Simulation summary

According to r2SCAN+rVV10, a top Al atom (originally bonded to 3 F and 3 O) carrying 1 py (py = pyridine) on fluorinated α-Al2O3(0001), θ(F) = 10.2 nm⁻² (in a rebuilt form of the surface, 1.37 nm² cell) (remark: a state may be metastable; the surface has many rebuilt forms, and lower ones may exist) has an outward displacement of the Al atom of 0.09 Å.

According to HSE06 on r2SCAN+rVV10 geometries, antipolar orthorhombic (Pbca) ZrO2 doped with 6.25 cat.% La, charge-compensated by oxygen vacancies on 1.56% of the O sites (clamped to the polar phase's (001) plane at 0% biaxial strain, in its own lowest orientation, one quasi-random Zr30La2O63 cell) (remark: not checked against measurements) has a calculated band gap (counting any defect levels) of 5.0 eV.